formula; space group; case; functional; theoretical largest spacing between adjacent energy levels near the Fermi level [eV]; theoretical ε(lowest unoccupied) − ε(highest occupied) [eV]
In2Al3As5; C2; Sn substituting for Al (site 1 of 2), 1 in 9; PBE; 0.488; 0.000